Computed values

SrCuTiS$_{3}$ (space group Cmcm, no. 63), double counting: fixed, bands: r2scan, kelvin: 600 by r²SCAN+DMFT at 600 K with a fixed double counting → proportion of states on the magnetic ions at the poorer edge of the DMFT band gap, defined as 0 if the gap is absent or set by a broad band 82 %